DFT results

At the HSE level, the (101) face of Sc3RhCo2 intermetallic in P4/mmm, No. 123 (5.9 Å film) (remark: doubtful) shows a density of states within about 0.2 eV of the Fermi energy of 0.328 states/eV per atom and a spin polarization around the Fermi energy of 17.72 %.